Simulation summary

## Ge4Re3Te3 (space group Im-3m, cubic), (211) face
r2SCAN+rVV10 results
surface energy: 1.25 J/m²